Crystal; Case; Theory; Remark; Result
(0001)-oriented crystalline SiO2 (α-quartz) with 9.7 geminal surface hydroxyls per nm²; "surface O atom (bonded to Si, and to Sn of the adsorbate; accepting an H bond from O; 0.1 Å above the adsorbate-free surface's top heavy atom) beside reacted Sn(NMe2)4 (turned into C8H26N4Sn (with H2 from the slab, on O)), coverage 0.70 per nm²"; PBEsol ΔSCF on r²SCAN+rVV10 geometries; "its lab check passed, but had no case like this; other products may be lower"; "core-level O 1s binding energy (from the vacuum level of the adsorbate-free surface, calibrated to one measured line) 537.23 eV; core-level O 1s binding-energy shift (relative to the substrate's own line) -0.75 eV"
hydroxylated monoclinic HfO2(-111), with 2.3 terminal OH and 2.3 bridging OH per nm²; "surface O atom (bonded to 3 Hf, and to Si of the adsorbate; 1.1 Å below the adsorbate-free surface's top heavy atom) beside the adsorbed product of the step O-H* + SiCl4 → O-SiCl3* + HCl, coverage 0.76 per nm²"; HSE06 ΔSCF on r²SCAN+rVV10 geometries; "its lab check passed, but had no case like this; the product may have lower forms"; "core-level O 1s binding energy (from the vacuum level of the adsorbate-free surface, calibrated to one measured line) 535.70 eV; core-level O 1s binding-energy shift (relative to the substrate's own line) 0.50 eV"
amorphous Al2O3 with 7.2 OH groups/nm²; "surface O atom (bonded to H, and to Si of the adsorbate; donating an H bond to O; 0.9 Å below the adsorbate-free surface's top heavy atom) beside reacted SiCl2 (turned into Cl2HOSi (with OH from the slab, on Al)), coverage 0.90 per nm²"; r²SCAN ΔSCF on r²SCAN+rVV10 geometries; "its lab check passed, but had no case like this; one small patch, and a learned potential made the glass; the surface is metastable, as it has a lower form; other products may be lower"; "core-level O 1s binding energy (from the vacuum level of the adsorbate-free surface, calibrated to one measured line) 537.01 eV; core-level O 1s binding-energy shift (relative to the substrate's own line) 0.98 eV; initial-state part of the O 1s shift (relative to the substrate's own line) 0.53 eV; final-state (screening) part of the O 1s shift (relative to the substrate's own line) 0.45 eV"